DFT results

When bromine on the fluorine site (Br$_\text{F}$) in fluorite CaF$_{2}$ is calculated with HSE06 (remark: the host's gap may be too narrow), the charge-state transition level (2+/0) referenced to the VBM is 2.29 eV and the charge-state transition level (2+/0) under the CBM is 7.15 eV.